| Crystal | System | Theory | Remark | Result |
|---|---|---|---|---|
| (101) face of alpha-cristobalite SiO₂ carrying 4.9 hydroxyls per square nanometre as single silanols | O atom (in a molecule with no bond to the surface; bonded to C and Si; accepting an H bond from O; one of 3 alike) of intact adsorbed Si(nPr)(OMe)3, adsorbate coverage of 0.61 per nm² | HSE06 ΔSCF on r2SCAN+rVV10 geometries | its lab check passed, but had no case like this | O 1s core-level binding energy (CLBE, from the surface's pre-adsorption vacuum level, aligned to one measured peak) 538.52 eV; O 1s core-level shift with respect to the substrate line 0.57 eV |
| hydroxylated monoclinic HfO2(001), with 7.6 bridging OH per nm² | surface O atom (bonded to 2 Hf, and to Hf of the adsorbate; 0.5 Å below the adsorbate-free surface's top heavy atom; one of 3 alike) beside the adsorbed product of the step O-H* + O-HfCl3* → (O)2HfCl2* + HCl (earlier: HfCl4 binds at O-H and loses Cl as HCl), coverage 0.95 per nm² | PBEsol ΔSCF on r2SCAN+rVV10 geometries | its lab check passed, but had no case like this; the product may have lower forms | O 1s core-level binding energy (CLBE, from the surface's pre-adsorption vacuum level, aligned to one measured peak) 535.64 eV; O 1s core-level shift with respect to the substrate line 0.23 eV |
| hydroxylated monoclinic ZrO2(-111), with 4.5 bridging OH per nm² | surface O atom (bonded to H and Zr, and to Si of the adsorbate; 0.9 Å above the adsorbate-free surface's top heavy atom) beside intact adsorbed Si(nPr)Cl3, coverage 0.75 per nm² | PBEsol ΔSCF on r2SCAN+rVV10 geometries | its lab check passed, but had no case like this; partly dissociated, with a bond stretched by over 18%; at best metastable, as a reacted form is lower; a bond of the surface opens | O 1s core-level binding energy (CLBE, from the surface's pre-adsorption vacuum level, aligned to one measured peak) 537.20 eV; O 1s core-level shift with respect to the substrate line 2.37 eV |
| hydroxylated wurtzite ZnO(0001) with a bridging OH density of 5.6 × 10¹⁴ cm⁻² | surface O atom (bonded to H and Zn, and to Ga of the adsorbate; 0.6 Å above the adsorbate-free surface's top heavy atom) beside the adsorbed product of the step O-H* + Ga(NMe2)3 → O-Ga(NMe2)2* + HNMe2, adsorbate coverage of 0.92 per nm² | r2SCAN ΔSCF on r2SCAN+rVV10 geometries | its lab check passed, but had no case like this; the slab has an unscreened polarization field; the slab's own field lowers the top's lines by roughly 0.2 eV against the substrate's; the product may have lower forms | O 1s core-level binding energy (CLBE, from the surface's pre-adsorption vacuum level, aligned to one measured peak) 535.05 eV; O 1s core-level shift with respect to the substrate line 1.77 eV; initial-state contribution to the substrate-referenced oxygen 1s binding-energy shift 0.57 eV |